| compound | space group | system | method | remark | result |
|---|---|---|---|---|---|
| calcium difluoride (CaF2) | Fm-3m | migration of the Al_Ca–V_Ca pair, path: the lowest for long-range travel, charge -1 | DFT-r2SCAN | a rival form or path lies close; not checked against measurements | migration volume (positive if pressure raises the barrier) 5.9 Å^3; rate of change of the diffusion barrier with equibiaxial tensile strain in the (001) plane, lowest value over orientations -104 meV/%; rate of change of the diffusion barrier with equibiaxial tensile strain in the (001) plane, highest value over orientations 52 meV/%; minimum strain derivative of the migration barrier over orientations, uniaxial stress along [110] (tensile strain positive) -81 meV/%; max. dE_m/dε over orientations (uniaxial stress ∥ [110], tensile ε > 0) 109 meV/% |
| wurtzite BeO | P63mc | Hf migration by the interstitial mechanism, path: the lowest for long-range travel within one plane, charge +4 | DFT-HSE06 | a rival form or path lies close; not checked against measurements | migration volume (positive if pressure raises the barrier) 1.2 Å^3; strain derivative of the migration barrier for biaxial strain in the (001) plane (tensile positive) 204 meV/%; minimum strain derivative of the migration barrier over orientations, uniaxial stress along [100] (tensile strain positive) -15 meV/%; max. dE_m/dε over orientations (uniaxial stress ∥ [100], tensile ε > 0) 144 meV/% |
| magnesium monoxide (MgO) | - | Mn diffusing interstitially, path: the lowest for long-range travel, charge +2 | DFT-r2SCAN | a rival form or path lies close; not checked against measurements | migration volume (positive if pressure raises the barrier) 0.3 Å^3 |
| metallic silver (Ag) | - | migration of the Zn_Ag–V_Ag pair, path: the lowest for long-range travel | RPBE | a rival form or path lies close; the same calculation in PBEsol missed its lab check | migration volume (positive if pressure raises the barrier) 3.1 Å^3; rate of change of the diffusion barrier with equibiaxial tensile strain in the (111) plane, lowest value over orientations -20 meV/%; rate of change of the diffusion barrier with equibiaxial tensile strain in the (111) plane, highest value over orientations -5 meV/%; minimum strain derivative of the migration barrier over orientations, uniaxial stress along [100] (tensile strain positive) -37 meV/%; max. dE_m/dε over orientations (uniaxial stress ∥ [100], tensile ε > 0) 15 meV/% |
| cubic zinc monosulfide | - | N diffusing interstitially, path: the lowest for long-range travel, charge -1 | DFT-PBEsol | a rival form or path lies close; not checked against measurements | migration volume (positive if pressure raises the barrier) 0.5 Å^3; rate of change of the diffusion barrier with equibiaxial tensile strain in the (001) plane, lowest value over orientations -74 meV/%; rate of change of the diffusion barrier with equibiaxial tensile strain in the (001) plane, highest value over orientations 51 meV/%; minimum strain derivative of the migration barrier over orientations, uniaxial stress along [110] (tensile strain positive) -49 meV/%; max. dE_m/dε over orientations (uniaxial stress ∥ [110], tensile ε > 0) 43 meV/% |
| rhombohedral LaAlO3 | R-3c | Fe migration by the interstitial mechanism, path: the lowest for long-range travel along one line, charge +3 | DFT-PBEsol | rough, as the host's stress is far from linear; a rival form or path lies close; not checked against measurements | migration volume (positive if pressure raises the barrier) 4.5 Å^3 |